Computed values

formula & system & method & remark & result \\
\hline
bare Cu(111) slab & As atom (bonded to 2 H and C, and to Cu of the surface) of intact adsorbed AsH2(tBu), coverage = 1.14/nm2 & r²SCAN ΔSCF on r²SCAN+rVV10 geometries & not checked against measurements & core-level As 3d5/2 binding-energy shift (relative to As bonded to 2 H and C in gaseous AsH2(tBu), after adding the adsorbate-free surface's work function) -0.62 eV; initial-state part of the As 3d5/2 shift (relative to As bonded to 2 H and C in gaseous AsH2(tBu), after adding the adsorbate-free surface's work function) 2.09 eV; final-state (screening) part of the As 3d5/2 shift (relative to As bonded to 2 H and C in gaseous AsH2(tBu), after adding the adsorbate-free surface's work function) -2.71 eV \\
pristine β-Ga2O3(010) & As atom (in AsH2; bonded to 2 H, and to 2 Ga of the surface) of reacted AsH3 (split into AsH2 (on Ga) and H (on O)), coverage = 0.73/nm2 & r²SCAN ΔSCF on r²SCAN+rVV10 geometries & not checked against measurements; the surface is metastable, as it has a lower form; other products may be lower & ΔBE(As 3d5/2) vs. gas-phase AsH3 (reference As bonded to 3 H) -0.63 eV; initial-state part of BE(As 3d5/2) − BE(3d5/2 of As bonded to 3 H in AsH3 gas) 1.56 eV; As 3d5/2 BE shift due to final-state effects, referenced to As with 3 bonded H neighbors in AsH3 vapor -2.19 eV \\
pristine GaAs(110) & surface As atom (bonded to 3 Ga, and to Zr of the adsorbate; 0.2 Å below the adsorbate-free surface's top heavy atom; one of 2 alike) beside intact adsorbed ZrCl4, coverage = 0.74/nm2 & HSE06 ΔSCF on r²SCAN+rVV10 geometries & its lab check passed, but had no case like this & As 3d5/2 binding energy shift relative to the substrate peak -0.09 eV \\
pristine In0.5Ga0.5As(110) & surface As atom (bonded to 2 Ga and In, and to Si of the adsorbate; 0.5 Å below the adsorbate-free surface's top heavy atom) beside reacted SiCl4 (split into Cl3Si (on As) and Cl (on Ga)), coverage = 0.69/nm2 & HSE06 ΔSCF on r²SCAN+rVV10 geometries & its lab check passed, but had no case like this; the alloy is an ordered stand-in; other products may be lower & As 3d5/2 binding energy shift relative to the substrate peak 0.68 eV \\